First-principles data

* hexagonal Ca2BiH [P-6m2], at 6 GPa: r2SCAN meta-GGA reciprocal of the direction-averaged inverse hole effective mass 0.960 m_0
* rhombohedral Sb2STe2 [R3m]: PBE+D3(BJ) reciprocal of the direction-averaged inverse hole effective mass 0.183 m_0
* monoclinic Li4ScNbN4 [P2/m]: r2SCAN meta-GGA reciprocal of the direction-averaged inverse hole effective mass 0.484 m_0
* monoclinic InScO3 [C2/m]: DFT (PBEsol) reciprocal of the direction-averaged inverse hole effective mass 2.717 m_0